Calculations on Mo(C₆H₆)₂(ads) on C₆H₆-precovered Mo(321) with a C₆H₆ areal density of 1.2 × 10^14 cm⁻² (1.67 nm² surface supercell) with rev-vdW-DF2 (remark: an adsorbate's ring lies on the surface, and has nearly left its metal) yield a net charge of the adsorbed species by Bader analysis of -1.93 e, a change in work function due to adsorption of -0.44 eV and a maximum harmonic vibrational wavenumber of the adsorbate of 3076 1/cm.

With r²SCAN ΔSCF on r²SCAN+rVV10 geometries, we obtain for a Si atom (in C4H13N2Si; bonded to H and 2 N, and to Ge of the surface) of the adsorbed product of the step SiH(NMe2)3 → SiH(NMe2)2* + NMe2* on bare Ge(100), with buckled dimers (p(2×2)) (coverage 0.78 per nm²) (remark: its lab check passed, but had no case like this; the product may have lower forms) a Si 2p3/2 binding energy (referenced to the vacuum level of the adsorbate-free surface, calibrated to one measured line) of 105.84 eV.

With a collision-limit estimate on CCSD(T)//PBE0-D3(BJ), we obtain for the gas-phase reaction [Sc(OMe)3]2 → 2 Sc(OMe)3 (remark: not checked against measurements) an upper bound on log10(k∞/s⁻¹) at 200 °C of -11.1, an upper bound on log10(k∞/s⁻¹) at 300 °C of -5.7 and an upper bound on log10(k∞/s⁻¹) at 400 °C of -1.9.

With ωB97M-V//r²SCAN+rVV10, we obtain for the reaction Zr* + F* + Htfac(g) → Zr(tfac)* + HF(g) (tfac = trifluoroacetylacetonate) at the added Zr atom (originally bonded to 6 F) on β-ZrF₄(100) bearing one additional ZrF₄ unit (surface unit cell of 1.54 nm²) (remark: not checked against measurements) an energy change on ligand uptake of -0.81 eV.

With r²SCAN ΔSCF, we obtain for an O atom (bonded to 1 Si at 1.61 Å and 2 Al at 1.83 to 1.97 Å; bonded to the added Si; 3.8 Å into the amorphous Al2O3 from the electrode's outer plane) at Si on Al's site (3.1 Å into the amorphous Al2O3 from the electrode's outer plane) in a stack of W(110)/a-Al₂O₃/W(110) stack with 6.2 extra O atoms per nm² (remark: atoms' shifts narrowly missed their lab check; one small model of the interface; the stack has a lower, rebuilt form; includes a wider rearrangement of the stack; the shift's zero is unsure by a few tenths of an eV) an O 1s binding energy shift with respect to the average in defect-free amorphous Al₂O₃ at 3–5.5 Å from the metal of 0.83 eV.

Calculations on initially unpassivated aluminum (100) surface with nitrogen adsorbed to an areal density of 6.3 atoms/nm² (surface unit cell of 1.27 nm²) with r²SCAN+rVV10 (remark: a rebuilt layer, which a real surface needn't reach) yield a number of back bonds broken in the simulation cell of 35.

With GGA-PBEsol, we obtain for the band of the Si-O stretch of OH bonded to Si (the lower in wavenumber of 2 such; one mode per cell) on (0001) surface of α-quartz SiO₂ bearing 9.7 geminal silanols per nm² (1.4 nm² supercell) (remark: not checked against measurements; less sure, as it couples to atoms that were held) an IIR per cell (E ⊥ surface) of 400 km/mol.

With r²SCAN on r²SCAN+rVV10 geometries, we obtain for a surface Si atom (bonded to 2 Ge, and to N of the adsorbate; level with the adsorbate-free surface's top heavy atom) beside intact adsorbed NH on Si₀.₅Ge₀.₅(100)-(2×1) slab whose dimer atoms each carry one H (coverage 0.82 × 10¹⁴ cm⁻²) (remark: one random arrangement of the alloy; at best metastable, as a reacted form is lower; a bond of the surface opens) a net Bader charge of the silicon atom in the ground state of 1.38 e and a final-state Bader charge of Si, including the core-hole charge of 0.78 e.

With r²SCAN+rVV10, we obtain for the band of the antisymmetric Hf-N stretch of N bonded to two C and Hf (mixed with the rock of CH3 bonded to C; skeletal bend at N bonded to two C and Hf; one mode per cell) at the reacting site after the step Si-H* + Hf(NEt2)4 → Si-Hf(NEt2)3* + HNEt2 on dimerized Si(100) slab (2×1 reconstruction, one terminal H per dimer atom) (1.2 nm² supercell) (remark: not checked against measurements; the product may have lower forms) an IIR per cell (E ⊥ surface) of 1.0 km/mol.

Calculations on Be on Al's site next to C on N's site in wurtzite AlN in P63mc (charge +1, spin 1/2, about Cs symmetry, nucleus: N with 1 C at 1.53 Å, 1 Be at 1.68 Å and 2 Al at 2.02 Å, 1.53 Å from the atom with the most spin) with DD-PBE0 on HSE06 geometries (remark: this charge is never the stable one) yield a ¹⁴N isotropic hyperfine coupling constant of 2.60 MHz, a nitrogen-14 anisotropic hyperfine parameter (A∥ − a)/2 of 6.70 MHz, a CQ(¹⁴N) of 4.20 MHz and a spin density integrated over the atom's Voronoi cell of 0.119 electrons.

Calculations on an In atom (bonded to 6 O; 2.88 Å from the defect) at interstitial H (charge -1; as a hydroxyl; nearest metals Zn at 2.4 Å, In at 2.6 Å, In at 2.7 Å, Zn at 2.8 Å and In at 2.9 Å) in a-InZnO (In:Zn = 2:1) with HSE06 on r²SCAN geometries (remark: such values missed their lab check, which had only other elements; a learned potential made the glass; it may ionize in a larger cell; metals trap two of the electrons, and in HSE06 such forms are almost never as stable as charge +1; includes a lasting rearrangement of the glass) yield a ¹¹⁵In quadrupolar coupling constant C_Q of 305 MHz.

With r²SCAN, we obtain for monolayer α-In₂Se₃-type Ga₂SeTe₂ whose planes run Se, Ga, Te, Ga, Te from the bottom (AbBaC-stacked polar form on its own relaxed lattice, the reference polar form having its fourfold metal below) (remark: not checked against measurements; rough, as the gap is nearly or fully closed; the gap closes away from the polar form, so it's sensitive to the k-mesh; the polar form is unstable) a total-energy difference E − E(polar) of 0.21 meV per 5-atom cell.

With TASK, we obtain for an O vacancy with added S near the interface of amorphous HfO2 on amorphous In2O3 (2.4 Å into the amorphous In2O3 from interface 1) (remark: one site in one model; a metastable level in HSE06; the glass itself may hold the carrier; the passivant doesn't stay bonded at the defect; includes a wider rearrangement of the stack; the same calculation in HSE06 missed its lab check) a (+5/+4) charge transition level above the VBM of amorphous In₂O₃ of 0.77 eV.

With harmonic transition-state theory on rev-vdW-DF2, we obtain for the reaction SiH2I2* → SiHI2* + H* on Si-terminated IrSi(011) (axes b < a < c) precovered with 4.4 PF3 per nm² (1.57 nm² surface supercell) (remark: this method missed its lab check on clean surfaces' barriers; the barrier may be too low, as DFT didn't follow the whole path) a log₁₀ of the forward rate constant kf (s⁻¹) at 200 °C of -2.0, a log₁₀ of the forward rate constant kf (s⁻¹) at 300 °C of 0.4, a log₁₀ of the forward rate constant kf (s⁻¹) at 400 °C of 2.2 and a log10(sr) at 300 °C, with sr the reactive sticking coefficient without blocking by the layer of -13.7.

Calculations on an O atom (bonded to 3 Ga and 1 Zn; 2.55 Å from the defect) at an O vacancy with one H 2.9 Å away (charge -1; as H on metal; the missing O was bonded to 3 Ga; the metals nearest to the vacant site are Ga at 1.5 Å, Ga at 1.6 Å, Ga at 2.1 Å, Ga at 3.1 Å and Ga at 3.5 Å) in a-GaZnO (Ga:Zn = 5:1) with LAK on r²SCAN geometries (remark: such values missed their lab check; a learned potential made the glass; metals trap two of the electrons) yield a ¹⁷O quadrupole coupling constant (C_Q) of 2.11 MHz.

With DD-PBE0 on HSE06 geometries, we obtain for the manganese-fluorine pair (Mn_Ga–Fᵢ) in alpha-gallium(III) nitride (charge +1, spin 1, about Cs symmetry, nucleus: N with 1 Mn at 1.90 Å and 3 Ga at 1.97 to 2.10 Å, 1.9 Å from the atom with the most spin, mean of 2 alike) (remark: may be spin-contaminated) a ¹⁴N isotropic hyperfine coupling constant of -2.57 MHz, a nitrogen-14 anisotropic hyperfine parameter (A∥ − a)/2 of -4.01 MHz, a CQ(¹⁴N) of 2.43 MHz and a spin density integrated over the atom's Voronoi cell of -0.153 electrons.

With RPBE//rev-vdW-DF2, we obtain for CH₃OH adsorbed on Rh(111) precovered with 1.3 hfac per nm² (1.57 nm² cell, hfac: hexafluoroacetylacetonate) (remark: the same calculation in rev-vdW-DF2 missed its lab check on clean surfaces) an adsorbate binding energy (negative = attractive) of -0.35 eV.

With r²SCAN, we obtain for Al-doped wurtzite CdSe (P6₃mc) with Al on 1.39% of the Cd sites (2.4×10²⁰ cm⁻³) (periodic dopant array, charge state q = 0, cell fixed to the undoped r2SCAN+rVV10 lattice, no SOC) (remark: the same calculation in HSE06 missed its lab check) a Burstein–Moss shift of the undoped host at the same electron concentration in the rigid-band approximation of 0.905 eV, a Drude effective mass of the dopant-free host with as many conduction electrons, modelled with rigid bands of 0.260 m0 and an unscreened Drude plasma frequency of the pure host with equivalent rigid-band electron doping of 1.14 eV.

Calculations on the nitrogen-zirconium pair (N_O–Zr_La) in A-lanthanum(III) oxide (minimum-energy configuration at every charge state) with HSE (remark: the supercell may bias an open shell's anisotropy; not checked against measurements) yield a lowest of the three principal elastic dipole components, charge +3, Fermi level pinned to the VBM (positive = lattice dilation) of 1.7 eV, an intermediate principal double-force moment of the defect (elastic dipole, positive = expansive), charge +3, Fermi level at the top of the valence band of 3.6 eV and a P1 in the +3 charge state for EF = Ev (elastic dipole principal values ordered P1 ≥ P2 ≥ P3, positive for dilatation of the crystal) of 4.7 eV.

Calculations on substitutional copper on the germanium site (Cu_Ge) in rutile germanium oxide (M_tot = 4 μ_B at q = +1, M_tot = 3 μ_B at q = 0) with HISS (remark: this method missed its lab check) yield a donor level (+/0) above Ev of 0.68 eV and a donor level (+/0) below Ec of 4.36 eV.

With r²SCAN, we obtain for amorphous Mo₂C with one Mo atom replaced by Zn (avg. over sites) (remark: not checked against measurements; a learned potential made the glass; some hops end in hardly any well; only 2 sites gave a value; sites were chosen for an easy hop of the host's atom) a vacancy exchange barrier with a neighboring Mo vacancy of 0.30 eV and an excess activation energy of vacancy-mediated hopping over Mo's own (hop barrier difference less vacancy binding) of -1.22 eV.

With r²SCAN, we obtain for a Ga atom (with a share of the trapped electrons; neighbours O at 1.87, 1.87 and 1.93 Å; nearest metal In at 2.65 Å; 3.41 Å from the defect) at interstitial H (charge -1; as a hydroxyl; nearest metals Ga at 2.4 Å, In at 2.5 Å, In at 2.6 Å, Ga at 2.9 Å and In at 3.1 Å) in amorphous In-Ga-Zn oxide (In:Ga:Zn = 3:1:1) (remark: a learned potential made the glass; it may ionize in a larger cell; metals trap two of the electrons, and in HSE06 such forms are almost never as stable as charge +1; includes a lasting rearrangement of the glass) a number of s electrons gained within the atom's sphere on introducing the defect of 0.08.

Calculations on OH on S's site in free-standing monolayer WSSe (Janus 2H) with r²SCAN+rVV10 (remark: such values missed their lab check) yield a donor level (+/0) above Ev of 1.35 eV, a donor level (+/0) below Ec of 0.50 eV, an ε(+1/0) vs. vacuum of -4.31 eV, an acceptor level (0/-) above Ev of 2.08 eV, an acceptor level (0/-) below Ec of -0.23 eV and an ε(0/-1) vs. vacuum of -3.58 eV.

With r²SCAN+rVV10, we obtain for the reaction Zn-O + HF → Zn-F + H-O of one molecule with one Zn-O bond in non-crystalline Zn₂SiO₄ (at one representative 2.05 Å Zn–O bond, attacked Zn coordinated by 4 O, leaving O by 1 Si and 2 Zn at 104° and 116° to that bond) (remark: this method missed its lab check on reaction energies; a learned potential made the glass; other bonds change too; the search is unsure in glasses with a metal) a reaction free energy ΔG (T = 25 °C, p = 1 bar for each gas) of 1.16 eV, a reaction free energy ΔG (T = 400 °C, p = 1 bar for each gas) of 1.75 eV and a reaction free energy ΔG (T = 900 °C, p = 1 bar for each gas) of 2.53 eV.